First-principles data

Q: What does HSE give for Cs3CeU2S6 (space group C2/m)?
A: The computed least direct gap is 0.88 eV.

Q: What does HSE give for hexagonal Sr3Ca2Sb3 (strontium calcium antimonide) (space group P63/mcm)?
A: The computed least direct gap is 0.25 eV.

Task: estimate the HSE result for orthorhombic FrCeAgS3 (francium cerium silver sulfide) (space group Cmcm).
Answer: computed least direct gap 2.00 eV, computed band gap with spin-orbit coupling 1.68 eV and computed least direct gap with spin-orbit coupling 1.85 eV

Task: estimate the HSE result for orthorhombic Rb2Li3GaS4 (rubidium lithium gallium sulfide) (space group Ibam).
Answer: computed least direct gap 4.40 eV and computed band gap with spin-orbit coupling 4.25 eV

Q: What does HSE give for monoclinic CuAl2CrTi2S8 (space group Cm)?
A: The computed least direct gap is 1.42 eV.

Q: What does HSE give for Cs(NH3)2Cl (space group C2/c)?
A: The computed least direct gap is 5.91 eV and the computed band gap with spin-orbit coupling is 5.90 eV.

Q: What does HSE give for CaSc2Po4 (space group P2/m)?
A: The computed least direct gap is 0.64 eV and the computed band gap with spin-orbit coupling is 0.00 eV.

Task: estimate the HSE result for tetragonal LaAgOS (space group P4bm).
Answer: computed least direct gap 2.71 eV and computed band gap with spin-orbit coupling 2.69 eV

Task: estimate the HSE result for KLaMgBr6 (space group P-31c).
Answer: computed least direct gap 5.42 eV, computed band gap with spin-orbit coupling 5.30 eV and computed least direct gap with spin-orbit coupling 5.30 eV

Task: estimate the HSE result for triclinic C11H11ClN2O2S (space group P-1).
Answer: computed least direct gap 3.95 eV and computed band gap with spin-orbit coupling 3.91 eV

Q: What does HSE give for MgHg3Se4 (space group P-43m)?
A: The computed least direct gap is 0.76 eV, the computed band gap with spin-orbit coupling is 0.64 eV and the computed least direct gap with spin-orbit coupling is 0.64 eV.

Task: estimate the HSE result for monoclinic Cu3GeO2(PO4)2 (space group P21/m).
Answer: computed least direct gap 4.23 eV